{"compound": "Cd3ZnS4", "space_group": "P-43m, No. 215", "system": "under 3 GPa pressure", "method": "LDA", "minimum optical phonon frequency ω_min at the Γ point (imaginary modes negative) [cm^-1]": 48.25}
{"compound": "SrCd2Sb2", "space_group": "P-3m1, No. 164", "method": "PBEsol", "minimum optical phonon frequency ω_min at the Γ point (imaginary modes negative) [cm^-1]": 42.41}